Simulation summary

Compound & Symmetry & System & Functional & Volume [Å³/atom] \\
\hline
KGaSi & P6$_{3}$/mmc, hexagonal & - & mBEEF & 27.5 \\
Na$_{2}$Rh & Fm$\bar{3}$m, cubic & - & optPBE-vdW & 26.7 \\
Ca4Au & Pm-3m & - & HSE06 hybrid DFT & 39.9 \\
CsKMg$_{2}$As$_{2}$ & P4mm, tetragonal & - & PET-OMat-S+D3(BJ) (machine-learned potential) & 28.4 \\
Pt2InF8 & C2/m & - & GGA-PBEsol & 15.0 \\
Pb$_{3}$ZnSTeSe$_{2}$ & Amm2, orthorhombic & - & r2SCAN+rVV10+SOC & 28.6 \\
Au$_{2}$Ag$_{8}$InSb & C2/m, monoclinic & - & N12 & 18.0 \\
WRh & Pmma, orthorhombic & +2.4% biaxial strain in the (010) plane & r2SCAN meta-GGA & 15.2 \\
Hf3MoSi2 & P2/m & - & GGA-PBEsol & 17.0 \\
ordered Co$_{5}$Si$_{0.5}$Ge$_{0.5}$ & Imm2, orthorhombic & - & r2SCAN meta-GGA & 10.9 \\
Ti$_{3}$Co$_{2}$Ga$_{3}$ & P$\bar{6}$2m, hexagonal & - & GGA-PBEsol & 13.9 \\
Ag$_{2}$LaAs$_{2}$ & P$\bar{3}$m1, trigonal & - & GGA-PBEsol & 22.4 \\